Calculated properties

[r2SCANh] MgZnTe2 (space group Pmc2_1), biaxially strained by +2.4% in the (100) plane: calculated lowest direct bandgap = 2.472 eV
[evGW0@r2SCAN] Hf2CN4 (space group P-3m1): calculated lowest direct bandgap = 3.863 eV
[DFT-HSE06] ScIn2N3 (space group P3m1), biaxially strained by -2% in the (0001) plane: calculated lowest direct bandgap = 1.698 eV
[WC] Sc2S2Se (space group Immm): calculated lowest direct bandgap = 1.488 eV
[PBEsol0] montroydite (mercuric oxide) (space group Pnma): calculated lowest direct bandgap = 3.367 eV
[DFT-HSE06] Al2PAs (space group P-4m2), -3% biaxial (110) strain at constant perpendicular cell length: calculated lowest direct bandgap = 1.923 eV
[WC] Mg3ZnO4 (space group Imm2), pressurized to 12 GPa: calculated lowest direct bandgap = 3.026 eV
[DFT-HSE06] KRbHgTe (space group F-43m): calculated lowest direct bandgap = 2.472 eV, optical transition energy (median) = 3.864 eV